Computed values

chalcopyrite ZnSnN<sub>2</sub>, (001)-oriented surface, top layer Zn (out of ZnSn), then 2 N, from the bulk band edges
functional: r²SCAN
ionization energy: 5.12 eV

ZnMo<sub>2</sub>O<sub>7</sub> (space group P2<sub>1</sub>, monoclinic), Cl<sub>O</sub>, at (0.25, 0.79, 0.41) on Wyckoff site 2a, growth optimized to form this defect
functional: r2SCAN with HSE06 band edges
ΔE<sub>f</sub>(q = +1) with the Fermi energy at the VBM: -1.39 eV
ΔE<sub>f</sub>(q = 0) with the Fermi energy at the VBM: 1.97 eV
ΔE<sub>f</sub>(q = -1) with the Fermi energy at the VBM: 6.47 eV